First-principles data

Calculations on Cs2Pb2I3Cl2Br (Amm2) with AM05 (remark: doubtful: the cell and its end members may not have kept one structure) yield a formation energy referenced to the Amm2 phases of Cs2Pb2Cl5Br and Cs2Pb2I5Br of 8.961 meV atom⁻¹.